Computed values

r2SCAN ΔSCF on r2SCAN+rVV10 geometries run on β-Si3N4 (0001) with surface densities of 6.0 nm⁻² for NH2 and 6.0 nm⁻² for NH, C atom (in a molecule with no bond to the surface; bonded to 3 C and Ru; one of 2 alike) of intact adsorbed Ru(EtCp)2, adsorbed at an areal density of 0.67/nm² (remark: its lab check passed, but had no case like this) finished: core-level C 1s binding energy (from the vacuum level of the adsorbate-free surface, calibrated to one measured line) = 289.10 eV
r²SCAN run on wurtzite aluminium nitride, Ca–Hf complex (CaAl–HfAl), in the q = 0 charge state (remark: such values missed their lab check) finished: initial-state N 1s binding-energy shift from the perfect crystal (one atom 4.3 Å from the defect's centre) = 0.70 eV
transition-state theory with Eckart tunneling on r2SCAN-D4//ωB97X-D3(BJ) run on exchange reaction SiH2I2(g) + SiCl4(g) → SiHClI2(g) + SiHCl3(g) (remark: not checked against measurements) finished: log10 of the rate constant in cm³ molecule⁻¹ s⁻¹ (100 °C, high-pressure limit) = -38.9, log10 of the rate constant in cm³ molecule⁻¹ s⁻¹ (200 °C, high-pressure limit) = -33.9, log10 of the rate constant in cm³ molecule⁻¹ s⁻¹ (300 °C, high-pressure limit) = -30.7, log10 of the rate constant in cm³ molecule⁻¹ s⁻¹ (400 °C, high-pressure limit) = -28.4
ωB97X-D3(BJ) run on gaseous NbCl5(C2H4)⁻, doublet, anion of: pentachloro(ethylene)niobium finished: shortest Nb-Cl distance (center to ligand) = 2.323 Å, longest Nb-Cl distance (center to ligand) = 2.414 Å, Nb-C distance (center to ligand) = 2.775 Å, smallest C2H4-Nb-Cl angle = 79 degrees, largest C2H4-Nb-Cl angle = 180 degrees, smallest Cl-Nb-Cl angle = 90 degrees
harmonic transition-state theory on optB88-vdW//rev-vdW-DF2 run on Ni(CH2CHCH2)2* scission to Ni(CH2CHCH2)(CH2CHCH)* + H* over Ni-terminated δ-phase Ni2Si (100) (lattice axes b < a < c) carrying 2.9 preadsorbed N(CH3)2 per nm², 1.05 nm² of surface per periodic cell (remark: the same calculation in rev-vdW-DF2 missed its lab check on clean surfaces' barriers; the layer rearranges into a higher form than its reference, and a lower one may exist; an adsorbed state may be short-lived; may be too fast, as any rise to the separated fragments isn't counted) finished: log10 of the forward rate constant in s⁻¹ (200 °C) = 4.4, log10 of the forward rate constant in s⁻¹ (300 °C) = 5.8, log10 of the forward rate constant in s⁻¹ (400 °C) = 6.9
HSE06 (partly with r2SCAN force constants) + T-matrix and Boltzmann transport run on rutile GeO2 [P42/mnm], W on Ge's site, charge +1, 1 unpaired electron, no free-carrier scattering, averaged over directions (remark: the same calculation in r2SCAN missed its lab check on dopants that give free carriers; the defect's scattering is probably a little low; leaves out scattering by the defect's spin or reorientation) finished: threshold defect concentration (lowering the lattice thermal conductivity at 300 K by 10%) = 2.8e+19 cm⁻³, threshold defect concentration (lowering the lattice thermal conductivity at 300 K by 50%) = 5.4e+20 cm⁻³
GGA-PBEsol run on alpha-cristobalite SiO2 (101) surface carrying 4.9 × 10¹⁴ single silanols/cm², band of the rock of CH3 bonded to Si (the 2nd highest in wavenumber of 4 such; one mode per cell) at the reacting site after the step O-H* + SiMe3Cl → O-SiMe2Cl* + CH4, cell covering 1.6 square nanometres (remark: not checked against measurements; the product may have lower forms; rough, from few k-points) finished: infrared intensity (per cell, summed over both in-plane directions) = 190 km/mol
r²SCAN run on Ag at the coincidence interface of Ru(0001) with bcc Ta(110), one solute atom per 0.76 nm², matched at 6:5 surface cells, rotated by 19.5°, Ta strained by 0.2% and -1.8% (remark: not checked against measurements; an idealized interface, with no sites tried inside the Ta) finished: segregation energy from a substitutional site in bulk Ru (negative if bound) (most stable site) = -0.63 eV
RPBE ΔSCF on r2SCAN+rVV10 geometries run on pristine aluminum (111) substrate, O atom (in C12H10Co2O6; bonded to C; one of 4 alike) of reacted dicobalt hexacarbonyl tert-butylacetylene (rearranged), adsorbed at an areal density of 0.91/nm² (remark: its lab check passed, but had no case like this; other products may be lower) finished: core-level O 1s binding energy (from the Fermi level, calibrated to one measured line) = 532.83 eV
RPBE//rev-vdW-DF2 run on CH3CH(CH3)OH adsorbed on Mo(110) precovered with 10.7 F per nm², 1.12 nm² cell (remark: the same calculation in rev-vdW-DF2 missed its lab check on clean surfaces; the layer has a lower arrangement that the search missed) finished: adsorption energy (negative if bound) = -0.57 eV, change in adsorption energy from the clean surface (positive if weaker) = -0.44 eV
rev-vdW-DF2 run on reaction Rh(MeCp)(chd)* → Rh(cyclo[CH2CHCHCHCHCH])(MeCp)* + H* on Rh(100), chd: 1,3-cyclohexadiene (remark: a lower path, on which other bonds change too, may exist) finished: C-H distance in the transition state (breaking bond) = 1.42 Å, magnitude of the transition state's imaginary frequency (rigid slab) = 757 cm-1, net Bader charge on the adsorbate in the transition state = 0.07 e, zero-point correction to the forward barrier = -0.15 eV
ωB97M-V/SMD//B3LYP-D4 run on third TS of the Si-N hydrolysis of SiF3-NHSi(NH2)3 (Si3N4 cluster model) in water, 3 further explicit waters, in pure water, associative path; at this point: H transfer finished: Si-N Wiberg bond order (bond to the leaving group) = 0.63, intrinsic atomic orbital charge on the central Si = 1.98 e, intrinsic atomic orbital charge on the leaving N = -1.11 e
HSE run on monoclinic hafnium dioxide [P21/c, #14], Si–W complex (SiHf–WHf), charge -1, spin 1/2, about C1 symmetry, nucleus: O with 1 Si at 1.70 Å and 2 Hf at 2.13 Å, 5.72 Å from the atom with the most spin (remark: may be spin-contaminated) finished: principal ¹⁷O hyperfine value (smallest in size) = 24.0 MHz, principal ¹⁷O hyperfine value (middle in size) = 24.6 MHz, principal ¹⁷O hyperfine value (largest in size) = 47.6 MHz, core-polarization part of the isotropic ¹⁷O hyperfine coupling = -5.63 MHz
optB88-vdW//rev-vdW-DF2 run on the reaction SiH4* → SiH3* + H* on Ir(211) precovered with 1.6 acac per nm², 1.82 nm² cell, acac: acetylacetonate (remark: the same calculation in rev-vdW-DF2 missed its lab check on clean surfaces' barriers; a bond is so stretched that an adsorbate may be little more than its pieces; the layer rearranges into a higher form than its reference, and a lower one may exist; an adsorbed state may be short-lived; the layer has a lower arrangement that the search missed; counts from the reactant's rearranged layer; the search may have missed a lower arrangement of the layer; the saddle is mainly another motion than the bond's breaking; further bonds break past the saddle) finished: reverse activation barrier from the separately adsorbed products = 2.87 eV
harmonic transition-state theory on rev-vdW-DF2 run on O2(ad) → 2 O(ad) on the dmpd-precovered Ru(10-15) surface, 1.2 dmpd per nm², 1.69 nm² cell, dmpd: 2,4-dimethylpentadienyl (remark: this method missed its lab check on clean surfaces' barriers; an adsorbed state may be short-lived; it may split as it lands) finished: log10 of the forward rate constant in s⁻¹ (200 °C) = 13.0, log10 of the forward rate constant in s⁻¹ (300 °C) = 13.0, log10 of the forward rate constant in s⁻¹ (400 °C) = 13.0
G0W0@ωB97X-D3(BJ)//ωB97X-D3(BJ) run on gaseous TeMe(SiH3), name: methyl(silyl)tellurium (remark: not checked against measurements) finished: binding energy of occupied level 2 (counted from the highest, with levels of like energy grouped) = 10.2 eV, binding energy of occupied level 3 (counted from the highest, with levels of like energy grouped) = 11.3 eV, binding energy of occupied level 4 (counted from the highest, with levels of like energy grouped) = 12.8 eV, binding energy of occupied level 5 (counted from the highest, with levels of like energy grouped) = 14.8 eV, binding energy of occupied level 6 (counted from the highest, with levels of like energy grouped) = 17.2 eV, binding energy of occupied level 7 (counted from the highest, with levels of like energy grouped) = 19.3 eV
r²SCAN run on an extra N atom in amorphous W2C, in one cell, at the most stable site, with nearby atoms W 2.02, W 2.05, W 2.07, W 2.13, W 2.55 Å away (remark: a most stable site has a host atom moved to another place, and a lower one may have been missed; a learned potential made the glass) finished: Bader charge of N = -1.49 e, rough partial volume of N = 5.9 Å³, largest displacement of a host atom (one of C) = 2.59 Å
r²SCAN run on diamond-cubic germanium, C–P complex (CGe–PGe), total spin moment of 1 μB in the 0 charge state and 0 μB in the -1 charge state (remark: the pair isn't bound at some charges; such energies were too low in their lab check) finished: vertical photoionization energy (electron release from charge -1) = 0.16 eV, vertical emission energy if radiative (hole capture at charge -1) = 0.29 eV
rev-vdW-DF2//r2SCAN+rVV10 run on bare (001) face of AlAs with the β-type centered (4×4) reconstruction, neutral Ga atom on Al's site, cell cross-section 1.28 nm² parallel to the surface (remark: r2SCAN+rVV10 missed its lab check) finished: segregation energy from the ninth atomic layer to the third atomic layer (negative if favourable) = -0.08 eV, segregation energy from the ninth atomic layer to the fifth atomic layer (negative if favourable) = -0.01 eV, segregation energy from the ninth atomic layer to the seventh atomic layer (negative if favourable) = 0.00 eV
LAK on r2SCAN geometries run on GaAlAs2 (space group P-4m2) in which Si replaces 3.12% of the Al atoms (3.4×10²⁰ cm⁻³), atomically ordered alloy, neutral dopants on a regular lattice, r2SCAN cell of the dopant-free crystal, SOC off (remark: not checked against measurements; the sampled k-points may miss some valleys) finished: Fermi level above the conduction band edge (undoped host with as many electrons in jellium) = 0.313 eV
HSE06 on r2SCAN geometries run on amorphous In-Zn mixed oxide with a molar In-to-Zn ratio of 2:1, In atom (with a share of the trapped electrons; neighbours O at 2.12, 2.15, 2.28 and 2.56 Å; nearest metal In at 2.97 Å; 4.5 Å from the defect) at interstitial H (charge -1; as a hydroxyl; nearest metals Zn at 2.5 Å, Zn at 2.6 Å, In at 2.7 Å, In at 2.8 Å and In at 2.9 Å) (remark: such values missed their lab check, which had only other elements; a learned potential made the glass; metals trap two of the electrons, and in HSE06 such forms are almost never as stable as charge +1; includes a lasting rearrangement of the glass) finished: quadrupole coupling C_Q of ¹¹⁵In = 203 MHz, field-gradient asymmetry η = 0.27
r2SCAN with half a core hole run on low-density a-InGaZnO4 (ρ = 4.75 g/cm³), O atom (neighbours Ga at 1.88 Å (which has 4 O), In at 2.03 Å (5 O), In at 2.11 Å (3 O); 3.15 Å from the defect) at an O vacancy (charge 0; the missing O was bonded to 1 In and 2 Ga; nearest metals In at 1.6 Å, Ga at 1.6 Å, Ga at 2.5 Å, Ga at 3.3 Å and Ga at 3.6 Å), broadened by 1 eV, energy scale aligned to the experimental peak of ZnO (remark: such values missed their lab check; a learned potential made the glass; includes a lasting rearrangement of the glass) finished: onset of the O K-edge absorption (where the cross-section reaches 0.25 Mb) = 531.42 eV, centroid of the O K-edge absorption (over 528 to 548 eV) = 538.85 eV, peak energy of the O K-edge absorption (1st of 4 peaks) = 533.8 eV, peak energy of the O K-edge absorption (2nd of 4 peaks) = 536.9 eV, peak energy of the O K-edge absorption (3rd of 4 peaks) = 541.1 eV, peak energy of the O K-edge absorption (4th of 4 peaks) = 544.6 eV
r2SCAN-D4/SMD//B3LYP-D4 run on oxalic-acid-induced cleavage of the Zn-O bond in the Zn(OH)(H2O)2-OGa(OH)2(H2O) cluster model of an In, Ga, Zn or Sn oxide (e.g. IGZO or ITO), in aqueous solution, with 3 extra explicit water molecules and 1 M etchant, route where the new group first attaches to the metal (remark: this method missed its lab check; the metal has fewer neighbors than in many solids, so may react far more easily than its film; the metal may hold too few waters; ωB97M-V's barriers on metals are below measured ones; forms with a further bridge, which can be much lower, were left out) finished: Gibbs energy barrier at 25 °C (largest rise from the reactants or any minimum reached first) = 30.5 kJ/mol, log10 of the Eyring rate per bond in s⁻¹ (25 °C, 1 mol/L of etchant) = 7.5
HSE06-D3(BJ)//r2SCAN+rVV10 run on clean GaP(110), etch step *GaBr + HBr(g) → *GaBr-Br + H (on 1 P), where Br is shared with Ga (HBr splitting its H-Br bond; once the site has reacted with 1 HBr), simulation cell with a 1.25 nm² cross-section parallel to the surface (remark: not checked against measurements) finished: adsorption energy before reaction (negative if bound) = -0.85 eV
HSE run on silicon monovacancy near the interface of Al2O3 with the (001) face of silicon, 4.6 Å into the Si from interface 2, the lower (001) face of Si against Al2O3, at a site bonded to 4 Si (remark: one site in one model; this method missed its lab check) finished: isotropic Si-29 hyperfine coupling of the atom with the most spin (charge state +1) = -278.1 MHz
r2SCAN on HSE06 geometries run on diamond cubic elemental silicon, Zn–Co complex (Zn_Si–Co_i), charge 0, spin 1/2, about Cs symmetry, nucleus: Zn with 4 Si at 2.29 to 2.60 Å and 1 Co at 2.40 Å, part of the defect, 2.4 Å from the atom with the most spin (remark: the ground state is unsure; may be spin-contaminated; the sign means little, as η is near 1) finished: quadrupole coupling eQVzz/h of ⁶⁷Zn = 36.9 MHz
r2SCAN+rVV10 run on W_6 cluster on monolayer MoTe2 (remark: this method missed its lab check; reactions weren't searched for, so a lower one may exist) finished: energy of a form that breaks surface bonds, relative to the lowest intact form = -11.70 eV
r2SCAN+rVV10 run on H2 adsorbed on fluorinated wurtzite ZnO(10-10), with 11.9 F per nm², coverage 0.75 per nm², intact (remark: the surface is metastable, as it has a lower form) finished: deformation energy of the surface = 0.00 eV, deformation energy of the adsorbate = 0.00 eV, interaction energy of the deformed adsorbate and surface = -0.09 eV, nonlocal dispersion term of the adsorption energy = -0.05 eV, zero-point energy change on adsorption = 0.05 eV, highest harmonic wavenumber of the adsorbate = 4370 cm-1
rev-vdW-DF2 run on bond scission of adsorbed CCHCHO that gives CHCHC* and O* on platinum (111) (remark: not checked against measurements) finished: reaction energy (each species adsorbed separately) = 0.84 eV
ωB97M-V/SMD//B3LYP-D4 run on H3PO4-mediated Ga–N bond scission in the GaN model cluster GaF2(H2O)-NHGa(OH)2(H2O) in water, with 3 extra explicit water molecules and 1 M etchant, route where the new group first attaches to the metal (remark: this method missed its lab check; includes the metal's uptake of water; the metal may hold too few waters; forms with a further bridge, which can be much lower, were left out) finished: electronic energy of the reactant complex relative to the separated reactants = -117.7 kJ/mol, electronic energy of the first transition state relative to the separated reactants (Ga-O forms) = -78.1 kJ/mol, electronic energy of the intermediate relative to the separated reactants (with the bond whole and a new group other than water on the metal) = -134.4 kJ/mol, electronic energy of the second transition state relative to the separated reactants (Ga-N breaks and 2 H transfers) = -60.6 kJ/mol, electronic energy of the product complex relative to the separated reactants = -152.4 kJ/mol
ωB97M-V/SMD//B3LYP-D4 with 12 explicit outer waters run on proton dissociation step [Co(C2H7O7P2)(H2O)4]^2+ <=> [Co(C2H6O7P2)(H2O)4]^+ + H^+ in water, ligand, in any protonation state: 1-hydroxyethane-1,1-diphosphonate (remark: this method missed its lab check; the method's mean absolute error on like measurements is 1.6 log units; a species may have a lower form) finished: pKa at 25 °C = -0.4, standard Gibbs energy of reaction at 25 °C = -2.5 kJ/mol
r²SCAN run on amorphous In-Ga mixed oxide with a molar In-to-Ga ratio of 1:2, O atom (bonded to 3 In at 2.04 to 2.30 Å), quenched sample no. 6, free of defects (remark: such values missed their lab check; a learned potential made the glass) finished: quadrupole coupling C_Q of ¹⁷O = 5.79 MHz, field-gradient asymmetry η = 0.51